First-principles data

| Compound | Symmetry | Case | Theory | Remark | Formation enthalpy [eV atom⁻¹] |
|---|---|---|---|---|---|
| MoSn₂ | I4/mcm | - | WC | doubtful: it includes the strain energy of another functional's geometry | -0.05 |
| CdHg₂Zn₂Te₅ | I4̄m2 | - | PBEsol | - | -0.28 |
| TiNi3Li2 | P4/mmm | - | r2SCAN | - | -0.07 |
| Li₂MgGeSeS₃ | P1 | - | HSE06 | - | -1.11 |
| In₃B₃As₄Sb₂ | P3m1 | - | HSE06 | doubtful: it includes the strain energy of another functional's geometry | 0.28 |
| Mg₂SiTe₄ | I4̄2m | - | PET-MAD-S 1.6+D3(BJ) (machine-learned potential) | - | -0.60 |
| La₂IrTe | R3̄m | - | PBEsol | - | -1.09 |
| Al₅AsSb₄ | R3m | - | vdW-DF2 | doubtful: it includes the strain energy of another functional's geometry | -0.36 |
| GaAl₃N₄ | C2/m | - | PBEsol | - | -1.05 |
| CsRbHg₂Bi₂ | P4mm | - | PBEsol | - | -0.29 |
| Cd₂HgBe₂S₅ | R3m | - | HSE06 | - | -0.68 |
| SnPtS4 | P3m1 | 2 + 2 superlattice | LDA | doubtful: it includes the strain energy of another functional's geometry | -0.51 |